Simulation summary

- Ag2AlBS4 in I-4: DFT-r2SCAN hole effective mass in the heaviest direction 2.26 m₀, separation ΔE between the top valence band and the next lower band at the hole band edge 0.58 eV, smallest energy separation to the next band among states near the valence band maximum 0.37 eV, energy separation between the VBM and the opposite-spin valence band edge 0.00 eV
- Ga$_{2}$CuAsTe$_{2}$ in I$\bar{4}$m2: r²SCAN+rVV10 hole effective mass in the heaviest direction 0.49 m₀, separation ΔE between the top valence band and the next lower band at the hole band edge 0.00 eV, smallest energy separation to the next band among states near the valence band maximum 0.00 eV, energy separation between the VBM and the opposite-spin valence band edge 0.00 eV